DFT results

We ran WC on Si4GeC3 in P-43m and found that its theoretical band gap is 0.0 eV.
We ran r²SCAN on the (11-20) surface of GaIn4As2Sb3 in R3m (6.7 Å thick film) and found that its ionization potential is 4.9 eV.
When the point defect N(O) in lithium hafnium oxide (Li8HfO6) in R-3 (16.7% N-doped) is calculated with r²SCAN, the net spin moment of the cell is 1 μB and the largest spin moment on one atom is 0.546 μB.
We ran r2SCAN+D3(BJ) on the (0001) surface of hexagonal diamond tin in P6_3/mmc (3.9 Å film with H-terminated surfaces) (remark: doubtful: it includes the strain energy of another functional's geometry) and found that its surface energy relative to the bulk and H2 molecules is 0.395 J/m².